{"compound": "LiZr₃N₄", "space_group": "I4/mmm", "method": "r²SCAN", "dω/dP of the highest-frequency Γ-point mode [cm⁻¹ per GPa]": 1.94, "Grüneisen parameter γ of the highest Γ-point mode": 0.81, "Raman pressure coefficient ∂ω/∂p (highest-frequency Raman line) [cm⁻¹ per GPa]": 1.10, "lowest Grüneisen coefficient of Brillouin-zone-centre vibrations with frequencies exceeding 50 cm⁻¹": 0.48, "bulk modulus K under hydrostatic loading [GPa]": 227, "highest Γ-point phonon frequency without LO–TO splitting [1/cm]": 543}
{"compound": "MgAgAs-type LuPtSb", "method": "r²SCAN", "density [g/cc]": 11.93, "energy above the lowest-energy combination of other phases [meV/atom]": -215, "cohesive energy per atom [eV/atom]": 5.50}
{"compound": "Sr2MgWO6", "space_group": "I4/m", "method": "r²SCAN with independent particles and HSE06's gap, where absorption reaches 1 per μm", "photon energy at α = 1 × 10⁴ cm⁻¹ [eV]": 4.71}
{"compound": "ThMgAsN", "space_group": "P4/nmm", "method": "HSE06", "calculated VBM–CBM gap [eV]": 1.64}
{"compound": "Ca7Hg5O6Br12", "space_group": "Pm", "method": "r²SCAN+rVV10", "pressure dependence of the mean index of refraction d⟨n⟩/dP [10⁻³ per GPa]": 22.45, "stress-optical constant C_max [per TPa]": 30.9, "maximum acousto-optical figure of merit n⁶p²/(ρv³) for longitudinal sound waves [10⁻¹⁵ s³/kg]": 30.55, "maximum Brillouin figure of merit n⁷p²/(ρv) [10⁻⁹ m² s/kg]": 711.3}
{"compound": "Ba2HfS4", "space_group": "I4/mmm", "method": "HSE06", "magnetization M [Bohr magnetons per atom]": 0.00}
{"compound": "CrSBr", "space_group": "P42/mmc", "method": "r²SCAN", "density [g/cc]": 4.18, "energy above the lowest-energy combination of other phases [meV/atom]": 35, "cohesive energy per atom [eV/atom]": 3.63, "experiment": "CrSBr (Pmmn): density 4.148 g/cm³ (single crystal, 100 K, X-ray density, single-crystal X-ray diffraction)"}
{"compound": "Ca₅P₈", "space_group": "C2/m", "method": "r²SCAN", "hole effective mass in the heaviest direction [m₀]": 3.00, "vertical energy spacing from the valence band edge to the next band below [eV]": 0.39, "minimum CB to CB+1 separation ΔE_min around the CBM [eV]": 0.38, "smallest energy separation to the next band among states near the valence band maximum [eV]": 0.21, "max(⟨m_e*⟩, ⟨m_h*⟩) [m₀]": 0.76}
{"compound": "BeAl₂Se₄", "space_group": "Fd-3m", "method": "r²SCAN+rVV10", "density [g/cc]": 4.63, "energy above the lowest-energy combination of other phases [meV/atom]": 46, "cohesive energy per atom [eV/atom]": 4.11}
{"compound": "TbNiCuSi₆", "space_group": "Cmcm", "method": "r²SCAN", "remark": "4f moments left out", "magnetization M [Bohr magnetons per atom]": 0.00}
{"compound": "Ba₄Cd₂₁Te₅", "space_group": "P321", "method": "r²SCAN+rVV10", "magnetization M [Bohr magnetons per atom]": 0.00}
{"compound": "NaLaTi2O6", "space_group": "R3", "method": "r²SCAN", "density [g/cc]": 5.08, "cohesive energy per atom [eV/atom]": 6.46}